DFT results

the gas-phase oxidative addition Rh(CH2CHCH2)(CO)2 + NH3 → RhH(CH2CHCH2)(NH2)(CO)2 by ωB97X-D3(BJ) (remark: a species has a lower, rearranged form) -> N-H distance (broken bond, in the product) 2.49 Å, N-H Mayer bond order (broken bond, in the product) 0.05, Rh-N distance (new bond in the product) 2.07 Å, Rh-N Mayer bond order (new bond in the product) 0.82, Rh-H distance (new bond in the product) 1.56 Å, Rh-H Mayer bond order (new bond in the product) 0.84
O-doped GaN (P63mc, 1.39% of N sites substituted, 6.1×10²⁰ cm⁻³), without spin-orbit coupling, periodic arrangement of neutral dopant atoms, undoped bulk r2SCAN cell dimensions by TASK on r2SCAN geometries (remark: not checked against measurements) -> shift of the valence band edge on doping (aligned at the host's cores) -0.036 eV, spectral weight kept by the valence band edge 99 %, share of the valence band edge on O 0.2 %, shift of the conduction band edge on doping (aligned at the host's cores) -0.113 eV, spectral weight kept by the conduction band edge 98 %, share of the conduction band edge on O 1.2 %
GaAs (No. 216), Sc_Ga at the (111) CTB, rotation-type twin, net charge 0, vs. the equivalent bulk site by PBEsol on rescaled r2SCAN geometries (VASP) (remark: not checked against measurements) -> site energy (1.2 Å from the fault's middle towards the anion face, in hexagonal stacking) -0.062 eV, site energy (2.0 Å from the fault's middle towards the cation face, in cubic stacking) -0.060 eV
nitrogen substituting for oxygen in amorphous indium gallium zinc oxide (In:Ga:Zn = 2:2:1), charge -1, as a nitride ion, with N bonded to Ga at 1.87 Å, Zn at 1.99 Å, Zn at 2.01 Å, In at 2.20 Å by r2SCAN meta-GGA (remark: a learned potential made the glass) -> highest harmonic wavenumber of the defect's atoms, with the host held 692 cm-1, Bader charge of that N -1.56 e
Al3Zr (No. 139), Si_Al, Wyckoff position 4e (Al), D0_23 phase by RPBE (remark: not checked against measurements) -> formation energy relative to that of Si's most stable site (extreme Al-rich limit, where a native defect costs no energy) 0.00 eV, formation energy relative to that of Si's most stable site (extreme Zr-rich limit, where a native defect costs no energy) 0.00 eV, formation energy relative to that of Si's most stable site (chemical potentials midway between their two extremes) 0.00 eV
hexafluoroacetylacetone (enol) adsorbed on bare rutile TiO2(110), coverage 0.87 per nm², reacted: split into C5HO2F6 (on Ti) and H (on O), 1 O-H bond opened by HSE06-D3//r2SCAN+rVV10 (remark: not checked against measurements; depends on the slab's thickness; other products may be lower) -> reactive adsorption energy from the gas (negative if exothermic) -2.22 eV
Si–O bond scission by OH⁻(aq) in the As-doped oxide cluster model SiF3-OAs(OH)2, with 3 extra explicit water molecules and 1 M etchant, via an associative route other than the lowest route identified by LC-ωPBE-D3(BJ)/SMD//B3LYP-D4 (remark: this method missed its lab check) -> Gibbs energy barrier at 25 °C (largest rise from the reactants or any minimum reached first) 62.5 kJ/mol
CuAl2 (No. 140), freestanding 0.49-nm-diameter nanowire oriented along the [110] direction, 11 atoms per unit cell, composition Al7Cu4 by PBEsol on rescaled r2SCAN geometries (remark: not checked against measurements; partly reconstructed from the ideal cut) -> excess energy over the bulk crystal (0 K, surplus atoms referred to Cu metal) 1.236 eV/atom, excess energy per nominal surface area (0 K, surplus atoms referred to Cu metal) 1.67 J/m²
Nb substituting for W in an isolated 2H-WSe2 monolayer biaxially stretched by 2% by r2SCAN+rVV10 (remark: such values missed their lab check) -> transition level above valence band (0/-1) 0.45 eV, transition level below conduction band (0/-1) 1.00 eV, transition level relative to the vacuum level (0/-1) -4.98 eV
gaseous Zr(CF3)(OMe)3, name: trimethoxo(trifluoromethyl)zirconium by r2SCAN-D4//ωB97X-D3(BJ) (remark: not checked against measurements) -> vertical ionization energy 9.03 eV, adiabatic ionization energy (the cation is rearranged) 8.47 eV, adiabatic electron affinity 0.36 eV, anion vertical detachment energy 1.33 eV
α-cristobalite SiO2(101) with 4.9 single silanols per nm², etch step (*O)Si(CH3)3 + HF(g) → *OH + SiF(CH3)3(g) (HF breaking the last Si-O back bond), 1.63 nm² cell by r2SCAN+rVV10 (remark: this method missed its lab check on barriers; a lower path may exist) -> activation barrier (from the adsorbed state) 1.45 eV, transition-state energy (relative to the separated reactants) 0.72 eV, reverse barrier (from the adsorbed products) 1.46 eV
amorphous InGaZnO4, Ga atom (bonded to 4 O; 3.73 Å from the defect) at interstitial H (charge +1; as a hydroxyl; nearest metals In at 2.6 Å, In at 2.7 Å, Ga at 3.0 Å, Ga at 3.0 Å and Zn at 3.4 Å) by r2SCAN meta-GGA (remark: such values missed their lab check; a learned potential made the glass) -> quadrupole coupling C_Q of ⁷¹Ga 20.2 MHz, field-gradient asymmetry η 0.25
MFM capacitor at V = 0 (film: Pca21 Hf0.5Zr0.5O2 (001), both electrodes: W (110)), 8 cation planes thick, ordered alloy, bcc W strained to fit the film, abrupt single-domain model, polarization counted from cubic fluorite, with 1/2 O removed and 1/2 F added for each outermost cation at its top interface, polarized toward the top interface by PBEsol on r2SCAN+rVV10 geometries (remark: the same calculation in HSE06 missed its lab check) -> electron barrier (interface that the polarization points away from) 1.39 eV, electron barrier (interface that the polarization points toward) 1.47 eV, hole barrier (interface that the polarization points away from) 2.66 eV, hole barrier (interface that the polarization points toward) 2.58 eV
4H-SiC (P63mc), Ti on Si's site next to a vacancy of C, on the hexagonal site of C and the quasi-cubic site of Si, net spin 1 μB at charge -1 and 0 μB at charge -2 by HSE06 hybrid DFT (remark: such energies were too low in their lab check) -> vertical emission energy if radiative (electron capture at charge -1) 0.30 eV, vertical photoionization energy (electron release from charge -2) 1.17 eV, vertical emission energy if radiative (hole capture at charge -2) 1.97 eV, vertical photoionization energy (hole release from charge -1) 2.84 eV
ZrO2 (Pca2₁) doped with Ti at 12.5% of the cation sublattice, (111) film, -2% biaxial strain, one Zr28Ti4O64 SQS by DFT-LDA (remark: not checked against measurements) -> lattice constant a 5.139 Å, lattice constant b 4.935 Å, lattice constant c 4.963 Å
WF6 adsorbed on bare Cu2O(111), coverage 0.81 per nm², intact by r2SCAN+rVV10 -> net Bader charge on the adsorbate -0.43 e, vacuum level shift on adsorption 0.92 eV
the reaction Al(CH3CH(CH2)CH3)F2* → AlF2* + CH3CH(CH2)CH3* on Al/Ir-terminated IrAl(110) by harmonic transition-state theory on rev-vdW-DF2 (remark: this method missed its lab check on barriers; an earlier saddle may be higher; no saddle was found on the path) -> log10 of the forward rate constant in s⁻¹ (200 °C) 10.2, log10 of the forward rate constant in s⁻¹ (300 °C) 10.8, log10 of the forward rate constant in s⁻¹ (400 °C) 11.2, log10 of the backward rate constant in s⁻¹ (300 °C, per site at unit coverages) 8.5, log10 of the reaction probability per collision from the gas (300 °C) 0.0
amorphous Al2O3 with 7.2 OH/nm², reaction MoOF4 → MoOF3* + F* at a full inhibitor layer of aniline (bound by aniline + OH* → C6H6N* + H2O; 4.5 per nm²), 1.11 nm² surface unit cell by optB88-vdW//r2SCAN+rVV10 (remark: not checked against measurements; from a constrained structure, not a true saddle; one patch of a glass that a learned potential made; the slab has a lower form; the top may be a constrained point on the way into the layer) -> transition-state energy (relative to the separated reactants) 0.63 eV, shift of the transition-state energy by the inhibitor (inhibited less uninhibited surface, each at its best site) 1.17 eV
Er-doped anatase TiO2 with 2 Er substituting for Ti and 1 oxygen vacancy per 16 formula units, lowest-energy config. found, stress σ = 0, s.g. P1 by DFT (PBEsol) (remark: not checked against measurements; the anatase cell is probably only metastable; 4f levels left out) -> calculated band gap 2.3 eV
freestanding ZrO2 membrane with (110) faces and 8 cation layers, derived from the monoclinic P21/c polymorph, HF adsorbed on both faces, 1 per 39 Å² on each by r2SCAN+rVV10 (remark: not checked against measurements) -> spacing between cation layers 1 and 2 (counted from the surface, mean of both faces) 1.405 Å, spacing between cation layers 2 and 3 (counted from the surface, mean of both faces) 2.191 Å, spacing between cation layers 3 and 4 (counted from the surface, mean of both faces) 1.488 Å, spacing between cation layers 4 and 5 (counted from the surface, mean of both faces) 2.149 Å
CF2 adsorbate on a hydroxylated monoclinic HfO2(001) surface with a bridging OH coverage of 7.6 per nm², intact molecule, surface coverage 0.95 nm^-2 by rev-vdW-DF2//r2SCAN+rVV10 (remark: not checked against measurements; at best metastable, as a reacted form is lower in r2SCAN+rVV10) -> adsorption energy (negative if bound) -1.31 eV
gas-phase dissociative ionization e⁻ + ScCl2(SMe) → ScCl(SMe) + Cl⁺ + 2 e⁻ by PBE0-D3(BJ)//ωB97X-D3(BJ) (remark: not checked against measurements) -> thermochemical threshold energy at 0 K 18.27 eV
GaN, nearest-neighbor F_i–B_Ga pair, charge -1, atom: F with 1 B at 1.37 Å, part of the defect by HSE06 ΔSCF on r2SCAN geometries (remark: such values missed their lab check, which had only other elements) -> core-level F 1s binding-energy shift (relative to F on N's site at charge +2) -2.40 eV
indium gallium oxide (amorphous, 1 In per 1 Ga), O atom (neighbours Ga at 1.84 Å (which has 4 O), Ga at 1.84 Å (4 O), In at 2.08 Å (5 O)), undefected host, quenched structure no. 4, broadening width 1 eV, energies corrected to reproduce the experimental peak in ZnO by LAK with a full core hole on r2SCAN geometries (remark: not checked against measurements; a learned potential made the glass) -> peak cross-section of the O K-edge absorption (1st of 2 peaks) 1.23 Mb, peak cross-section of the O K-edge absorption (2nd of 2 peaks) 0.76 Mb
formation of P(O)(OH)2(OHfF(OH)2) and Hf(OH)4 from H3PO4 and Hf(OH)3(OHfF(OH)2) in water, non-ionized species at 1 mol·L⁻¹ in pure water, solvent not modeled explicitly by PBE0-D3(BJ)/SMD//B3LYP-D4 (remark: checked against only a few measurements) -> Gibbs energy of reaction at 25 °C -13.7 kJ/mol
InP (F-43m) with a substitutional tellurium concentration of 1.2×10²¹ cm⁻³ (6.25% of the phosphorus sublattice), neutral dopants in a periodic supercell, undoped r2SCAN+rVV10 lattice parameters by r2SCAN meta-GGA (remark: not checked against measurements) -> change from spin-orbit coupling in the Fermi level's depth in the band (undoped host with as many electrons in rigid bands) -0.002 eV
dissociation of SbHCl2 into SbHCl and Cl in the gas phase by ωB97M-V//ωB97X-D3(BJ) (remark: not checked against measurements) -> bond dissociation energy at 0 K 3.27 eV
Ca-doped polar orthorhombic ZrO2 (Pca2₁) with Ca on 3.12% of cation sites and charge-compensating vacancies on 1.56% of O sites, biaxially strained (+2%) (001) film, single Zr31CaO63 SQS, coherent polarization reversal by exchange of the polar and nonpolar spacer layers by HSE06 on r2SCAN+rVV10 geometries -> calculated band gap (at the transition state) 5.1 eV
the gas-phase ion-pair formation e⁻ + Et2O → CH3CH2OCH2⁺ + CH3⁻ + e⁻, parent molecule: diethyl ether by CCSD(T)//ωB97X-D3(BJ) (remark: not checked against measurements) -> thermochemical threshold energy at 0 K 10.37 eV
Si(110) slab with H atoms on the remaining surface sites, band of the Si-H stretch of SiH bonded to three Si (2 modes per cell) at the reacting site after the step SiH3CH3(g) → SiH2CH3* + H* (at two bonded surface atoms (bare Si and bare Si)), 1.3 nm² supercell by DFT (PBEsol) (remark: the product may have lower forms) -> mean length of the stretching bonds 1.510 Å
cubic BP, Sn_B, [defect] = 1×10²⁰ cm⁻³, q = +1, ignoring scattering from mobile carriers by PBEsol (partly with r2SCAN force constants) + T-matrix and Boltzmann transport (remark: the same calculation in r2SCAN missed its lab check on dopants that give free carriers; from a small supercell, whose images affect the defect strongly) -> reduction of the lattice thermal conductivity at 300 K 72 %, added thermal resistivity at 300 K 5.1 m K/kW
indium zinc oxide (amorphous, 2 In per 1 Zn), In atom (bonded to 6 O; 2.82 Å from the defect) at an O vacancy holding two H (charge +2; as one H on metal and a hydroxyl; the missing O was bonded to 4 In; nearest metals In at 2.1 Å, In at 2.2 Å, In at 2.7 Å, In at 3.1 Å and In at 3.5 Å) by r2SCAN meta-GGA (remark: not checked against measurements; a learned potential made the glass; without the cell's charged background, about 0.2 eV higher per unit of positive charge; with the core hole its sign may differ) -> initial-state In 1s binding-energy shift (relative to its element's mean in the defect-free film) 0.13 eV, initial-state In 1s binding-energy shift (relative to the same atom without the defect) 0.30 eV